Calculations on BaSi6N8 [Imm2, #44] with HSE06 hybrid DFT yield a computed energy band gap of 4.5 eV.

Calculations on GaGe2As [Pmn21] with HSE06 hybrid DFT yield a computed energy band gap of 0.9 eV.

Calculations on PbCd5O8H6F4 [P1, #1] with HSE06 hybrid DFT yield a computed energy band gap of 2.4 eV.

With r2SCAN meta-GGA, we obtain for Sc2MoO6 (scandium molybdenum oxide) [P-31m, #162] a computed energy band gap of 2.5 eV.

Calculations on Ag5SbPON [P1] with r2SCAN+rVV10 yield a computed energy band gap of 0.0 eV.

Calculations on Li26AgBi9 [P31m] with HSE06 hybrid DFT yield a computed energy band gap of 0.8 eV.

Calculations on BaPbZr2O6 [R3] with HSE06 hybrid DFT yield a computed energy band gap of 4.9 eV.

Calculations on TiGeNOF9 [P213, #198] (start: r²SCAN) with GW (G0W0 from r2SCAN) yield a computed energy band gap of 7.7 eV.

Calculations on CsAg(NO3)F [P-6m2] with GW (G0W0 from r2SCAN) yield a computed energy band gap of 5.1 eV.

With r2SCAN+rVV10, we obtain for La2FeS4 (lanthanum iron sulfide) [P-1, #2] a computed energy band gap of 0.2 eV.

Calculations on PtGeF6 [Fm-3m, #225] with HSE06 hybrid DFT yield a computed energy band gap of 2.9 eV.

Calculations on Cs4WS5 [P21] (start: HSE06) with GW (G0W0 from HSE06) yield a computed energy band gap of 2.5 eV.

Calculations on copper(II) selenide (CuSe) [R-3m, #166] with HSE06 hybrid DFT yield a computed energy band gap of 0.0 eV.

With r2SCAN meta-GGA, we obtain for AgNaXeO2 [P-1, #2] a computed energy band gap of 1.6 eV.

Calculations on intermetallic Fe3CuAl6 [P4/mmm, #123] with r2SCAN meta-GGA yield a computed energy band gap of 0.0 eV.

Calculations on GeNb2MoO10 [P-4] with HSE06 hybrid DFT yield a computed energy band gap of 3.2 eV.

With r2SCAN meta-GGA, we obtain for La7B [P2/m] a computed energy band gap of 0.0 eV.

Calculations on MoNi2Cu [Pmmn] with r2SCAN meta-GGA yield a computed energy band gap of 0.0 eV.

Calculations on CdHgSi2P4 [I-4, #82] with HSE06 hybrid DFT yield a computed energy band gap of 2.0 eV.

With r2SCANh, we obtain for tetragonal lead titanate [P4mm, #99] a computed energy band gap of 2.9 eV.

Calculations on ZnBeSe2 (zinc beryllium selenide) [Pna21, #33] with HSE06 hybrid DFT yield a computed energy band gap of 3.6 eV.

Calculations on ordered Bi2Te0.5S2.5 [P21/c, #14] with r2SCAN+rVV10 yield a computed energy band gap of 1.4 eV.

With rev-vdW-DF2, we obtain for SiNBr [P21/c, #14] a computed energy band gap of 4.2 eV.

With HSE06 hybrid DFT, we obtain for MnCoZn4Ge3Te9 [Cm, #8] a computed energy band gap of 1.7 eV.